Simulation summary

According to DFT-PBEsol, CuPtZr6 in No. 200 has a near-Fermi-level density of states (DOS, window half-width ≈ 0.2 eV) of 1.264 states/eV per atom.
According to TM, Ga4NP2Sb in No. 156 (+1% uniaxial strain along [1-100]) has a calculated bandgap energy of 0.00 eV.
At the PBEsol+D3(BJ) level, AcO6ScTe in No. 149 shows an elastic stiffness constant C13 of 89.58 GPa, an elastic stiffness constant C33 of 152.2 GPa, an elastic stiffness constant C44 of 61.55 GPa, a νH of 0.323, a longitudinal sound velocity vl (polycrystalline) of 5.584 km s⁻¹ and a vt (polycrystal) of 2.857 km s⁻¹.
At the DFT-PBEsol level, KNbO6Y2 in No. 146 shows an average volume per atom of 14.4 A^3/atom.
At the SevenNet-l3i5 (machine-learned potential) level, Hf2Mg3 in No. 166 shows an elastic stiffness constant C44 of 16.64 GPa, a νH of 0.336, a longitudinal sound velocity vl (polycrystalline) of 3.356 km s⁻¹, a vt (polycrystal) of 1.669 km s⁻¹ and a Debye characteristic temperature from elastic data of 195.7 K.
At the r2SCAN+rVV10 level, AsSiTe2Zr2 in No. 115 (+1.5% biaxial strain in the (001) plane) shows a near-Fermi-level density of states (DOS, window half-width ≈ 0.2 eV) of 0.225 states/eV per atom, a strain energy of 5.523 meV per atom and a half-trace of the in-plane stress tensor (compression negative) of 2.528 GPa.
At the DFT-PBEsol level, Ba2ZrSnO6 in Fm-3m shows a lowest optical phonon frequency at Γ (imaginary shown as negative) of 35.03 cm^-1.
At the DFT-PBEsol level, SbInSe3 in R3c shows an average volume per atom of 27.5 A^3/atom.